Simulation summary

crystal, symmetry, system, method, remark, energy of formation [eV]
WRuSi, P31m, "V_W^× center, 27-atom supercell, referenced to the pure elements", SCAN, doubtful: it includes the strain energy of another functional's geometry, 1.17
Ga3Al2As4Sb, Cm, "neutral Al vacancy (next to 4 As), 30-atom cell, from the pure elements", DFT (PBE), -, 3.35
Sn2GeSiO8, I-4, "Ge_Sn^× center (4-fold site), 24-atom supercell, referenced to the pure elements", DFT (PBEsol), -, 1.14
Sc3In3AlN7, Cm, "V_N^× center (next to 2 Al, 3 In and 1 Sc), 28-atom supercell, referenced to the pure elements", DFT (PBEsol), -, 2.49
SnGe3, R3m, "Ge_i^× center, Ge-rich limit, 28-atom supercell", DFT (PBE), doubtful: it includes the strain energy of another functional's geometry, 2.96
SnSi5C4Ge2, P1, "V_Ge^× center (next to 4 Si), 24-atom supercell, referenced to the pure elements", r2SCAN meta-GGA, -, 0.72
La2SbBi, R-3m, "neutral La vacancy, 28-atom cell, from the pure elements", MACE-MPA-0 (machine-learned potential), -, 4.72
Hf3Si3N8, R3, "neutral N vacancy (next to 1 Si), 28-atom cell, from the pure elements", PET-OMat-S (machine-learned potential), -, 3.05
PtSTe, P-3m1, "S_Pt^× center (next to 6 S), 24-atom supercell, referenced to the pure elements", MACE-MPA-0 (machine-learned potential), doubtful: it includes the strain energy of another functional's geometry, 1.66
WMoSe3Te, P3m1, "Se_W^× center, 24-atom supercell, referenced to the pure elements", DFT (PBEsol), doubtful: it includes the strain energy of another functional's geometry, 3.51
TiHfCN, R3m, "C_N^× center, 28-atom supercell, referenced to the pure elements", DFT (PBEsol), -, 2.04
SnSi3, P3m1, "Si_Sn^× center, Sn-rich limit, 36-atom supercell", DFT-LDA, doubtful: it includes the strain energy of another functional's geometry, -0.42
In5AlPAs5, P1, "neutral Al-on-As antisite (site 5 of 5), 24-atom cell, from the pure elements", PET-OMat-S+D3(BJ) (machine-learned potential), -, 2.21
CsCl-type AlRh, -, "V_Al^× center, Rh-rich limit, 32-atom supercell", r2SCAN meta-GGA, -, 0.08
Ge7Si3, Cm, "V_Ge^× center (site 6 of 7), Si-rich limit, 30-atom supercell", SevenNet-l3i5 (machine-learned potential), -, 2.01
Ru (ruthenium), -, "H_i^× center, 36-atom supercell, referenced to the pure elements", r2SCAN meta-GGA, -, 0.34